Simulation summary

At the r2SCAN+D4 level, the (100) surface of monoclinic Pt4HfS6 (space group #12) shows a surface energy γ of 0.73 J/m².
According to r2SCAN, the (10-11) surface of rhombohedral Sc3AsSe2 (space group #166) has a surface energy γ of 1.09 J/m².
At the r2SCAN level, the (221) surface of FeAl3 (space group P42/mnm) (no spin) (remark: may be polar) shows a surface energy γ of 2.01 J/m².
At the r2SCAN+rVV10 level, the (121) surface of orthorhombic CdSbAs (space group #24) shows a surface energy γ of 0.60 J/m².